Simulation summary

Compound; Case; Theory; Remark; Infrared intensity per cell for polarization perpendicular to the surface [km/mol]
(110)-oriented silicon with hydrogen surface termination outside the reaction site; "band of the twist of SiH2 bonded to C and Si (mixed with the rock of CH3 bonded to Si; bend of SiH bonded to three Si; one mode per cell) at the reacting site after the step SiH3CH3(g) → SiH2CH3* + H* (at two bonded surface atoms (bare Si and bare Si)), cell covering 1.3 square nanometres"; r2SCAN+rVV10; "not checked against measurements; the product may have lower forms"; 1.0
α-cristobalite SiO2(101) with 4.9 single silanols per nm²; band of the umbrella of CH3 bonded to N (one mode per cell) at the reacting site before the step O-Hf(NEtMe)(OH)2* + H2O → O-Hf(OH)3* + HNEtMe (earlier: Hf(NEtMe)4 binds at O-H and loses NEtMe as HNEtMe, then H2O replaces the grafted group's NEtMe with OH, releasing HNEtMe (twice)), 1.6 nm² cell; r2SCAN+rVV10; not checked against measurements; 3.5
amorphous InGaZnO₄ with 6.9 OH/nm²; band of the O-H stretch of weakly hydrogen-bonded OH bonded to Ga (one mode per cell) at the reacting site before the step O-H* + TiCl4 → O-TiCl3* + HCl, cell covering 1.2 square nanometres; rev-vdW-DF2; "not checked against measurements; one small patch, and a learned potential made the glass"; 6.0
Ir(111) surface with a (2×2) overlayer of O in fcc hollows at 0.25 ML coverage; "band of the skeletal bend at CH bonded to two C and Ru (mixed with the antisymmetric Ru-C stretch of CH bonded to two C and Ru; the 3rd highest in wavenumber of 3 such; 2 modes per cell) at the reacting site after the step Ru(EtCp)2 → C14H17Ru* + H* (Ru(EtCp)2 dissociates at a C-H bond of an ethyl's CH3), cell covering 1.0 square nanometres"; PBEsol; "not checked against measurements; the product may have lower forms"; 0.3
uncovered (0001) face of ruthenium; "band of the C-H stretch of CH3 bonded to Ru and Si (the lower in wavenumber of 2 such; 2 modes per cell) at the reacting site after the step SiHMe3 → SiMe3* + H*, cell covering 1.0 square nanometres"; rev-vdW-DF2; "not checked against measurements; the product may have lower forms"; 1.2
uncovered (110) face of molybdenum; "band of the Al-C stretch of CH3 bonded to Al and Mo (mixed with the Mo-C stretch of CH3 bonded to Al and Mo; one mode per cell) at the reacting site after the step AlHMe2 → AlMe2* + H*, cell covering 1.1 square nanometres"; r2SCAN+rVV10; "not checked against measurements; the product may have lower forms"; 3.5
β-Si₃N₄(0001) covered with OH (6.0 nm⁻²) and NH (6.0 nm⁻²); band of the Si-O stretch of OH bonded to Si (4 modes per cell) at the reacting site before the step O-H* + Hf(NMe2)4 → O-Hf(NMe2)3* + HNMe2, cell covering 1.5 square nanometres; PBEsol; not checked against measurements; 140
OH-covered monoclinic HfO₂(1̄11) (2.3 terminal OH nm⁻², 2.3 bridging OH nm⁻²); band of the antisymmetric Mo-F stretch of F bonded to Mo (one mode per cell) at the reacting site after the step O-H* + MoF6 → O-MoF5* + HF, cell covering 1.3 square nanometres; PBEsol; "not checked against measurements; other bonds also changed, which the equation doesn't show; the product may have lower forms"; 1.9